compound; system; functional; remark; energy of the transition state relative to the final state [eV]
SiO2 on Si0.75Ge0.25(001) coherently strained to Si; Si dangling bond (backed by two Si and one Ge, a model of the Pb1 centre) near the interface, 1.0 Å into the Si0.75Ge0.25 from interface 1, total charge 0, reaction: Si• + HF → Si-F + H; LC-ωPBE; "one path at one site in one model; a route with other bond changes is lower; an end point may not be fully relaxed; more than one step, with one saddle converged; not checked against measurements"; 1.65